First-principles data

Crystal  System  Method  Remark  Result
gas-phase reaction ZrPh4 → ZrPh3 + Ph  -  ωB97M-V//PBE0-D3(BJ)  not checked against measurements  bond-breaking enthalpy at 298 K 351.4 kJ/mol; Gibbs free energy of reaction at 298 K and 1 bar 297 kJ/mol; Gibbs free energy of reaction at 500 K and 1 bar 256 kJ/mol; Gibbs free energy of reaction at 700 K and 1 bar 216 kJ/mol
freestanding (-101)-oriented monoclinic HfO2 (P21/c) thin film with a thickness of 8 cation layers  ε_∥ = -1.5% (biaxial), no surface passivation  r2SCAN+rVV10  not checked against measurements  surface energy per unit area (mean of both faces, relative to the equally strained crystal) 1.85 J m-2; E_rel (ref. bulk m-phase, P21/c, at zero strain) 505.8 meV per cation; excess energy of the equally strained parent bulk over the zero-strain bulk monoclinic polymorph (P21/c) 18.8 meV per cation; absolute electrostatic potential energy difference between the vacuum regions on either side of the slab 0.00 eV
W at the (10-12)[1-210] symmetric tilt grain boundary in hcp Ru  substituting for Ru 1.3 Å from the boundary plane, one solute atom per 0.69 nm²  r2SCAN meta-GGA  this method missed its lab check  segregation energy ΔE_seg from a bulk Ru substitutional site (negative if bound) -0.14 eV
cubic aluminum arsenide  defect pair of silicon substituting for aluminum and a hydrogen interstitial defect, minimum-energy configuration at every charge state  r2SCAN meta-GGA  the pair may not be bound; not checked against measurements  lowest principal value of the force dipole tensor at defect charge q = +2, Fermi level at the top of the valence band (positive when it dilates the crystal) 2.3 eV; intermediate principal value of the force dipole tensor (elastic dipole, positive for dilation of the crystal) in the +2 charge state, E_F at the valence band top 2.4 eV; largest elastic dipole eigenvalue at charge +2, Fermi energy at the valence-band maximum (positive if the lattice expands) 5.8 eV